DFT results

tetragonal Cs2TeO4 (space group #139) by r2SCAN+rVV10 (remark: doubtful: it includes the strain energy of another functional's geometry) => enthalpy of formation -1.58 eV/atom
hexagonal BaGeP (space group #187) by r2SCAN-L => enthalpy of formation -0.65 eV/atom
BaGa2O4 (space group I41/a) by EV93 => average electronic part of the relative permittivity 4.136, long-wavelength index of refraction (isotropic average) 2.034, signed birefringence (nε − nω) 0.103
trigonal Zn7CaO8 (space group #156) by PBEsol+D3(BJ) (remark: doubtful: it includes the strain energy of another functional's geometry) => enthalpy of formation -1.68 eV/atom
monoclinic SrH2Se2 (space group #12) by r2SCAN+D3(BJ) => crystal density 3.364 g/cm3, avg. NN distance rNN 1.793 angstrom, average Se nearest-neighbor distance 1.461 angstrom
Hf3Pb (space group Cmcm) by SevenNet-0 (machine-learned potential) (remark: doubtful) => frequency of the lowest Γ-point optical mode (negative values denote imaginary frequencies) 42.06 cm^-1
V2TiMoSi4 (space group Pmm2) by DFT-PBEsol => Debye temperature derived from elastic moduli 388.4 K
tetragonal Pt2NbZn (space group #123), fixed MgNbPt2 cell by DFT-PBEsol (remark: without LO-TO splitting) => top zone-centre optical mode 217 cm^-1
Co3Zn (space group P4/mmm) by DFT-r2SCAN => frequency of the lowest Γ-point optical mode (negative values denote imaginary frequencies) 143.8 cm^-1
Nb7Ta (space group I4/mmm) by OFR2 => DOS near EF (about ±0.2 eV) 1.498 states/eV per atom
tetragonal ZnCd2Se2Te (space group #119) by Stillinger-Weber (force field) => volume 27.8 Å³/atom
monoclinic Li2SrGeS2Se2 (space group #5) by DFT-r2SCAN => shortest Sr–neighbor distance in the first coordination shell 3.142 angstrom, longest Sr bond length in the first coordination shell 3.335 angstrom
Ba2ScTiO6 (space group Fm-3m) by TM => volume 13.7 Å³/atom
orthorhombic CdSc2 (space group #63), fixed Sc2Zn cell by PET-OMat-S (machine-learned potential) (remark: without LO-TO splitting) => top zone-centre optical mode 268 cm^-1
trigonal Ti2Si3C5 (space group #156) by DFT-PBEsol (remark: doubtful) => average electronic part of the relative permittivity 11.77, κl,avg (300 K) 77.93 W m⁻¹ K⁻¹, lattice thermal conductivity κ⊥ (normal to c) at 300 K 105.1 W m⁻¹ K⁻¹, c-axis component of the lattice thermal conductivity tensor at 300 K 23.53 W m⁻¹ K⁻¹, average lattice thermal conductivity of the isotopically pure crystal at 300 K 85.36 W m⁻¹ K⁻¹, long-wavelength index of refraction (isotropic average) 3.431
rhombohedral NbAl2LiO6 (space group #146) by optB86b-vdW (remark: doubtful: it includes the strain energy of another functional's geometry) => enthalpy of formation -2.90 eV/atom